Simulation summary

| Crystal | Space group | Method | Result |
|---|---|---|---|
| LuAgSn | P-62m | HSE06 | calculated band gap 0.00 eV |
| Pb2YNpO6 | P21/c | r2SCAN+U | electrons per atom (filled shells, Pb 6s) 1.8; band centre from the valence band top (filled shells, Pb 6s) -6.26 eV; electrons per atom (filled shells, Pb 6p) 0.9; band centre from the valence band top (filled shells, Pb 6p) -3.47 eV; electrons per atom (filled shells, Y 4d) 1.2; band centre from the valence band top (filled shells, Y 4d) -3.57 eV |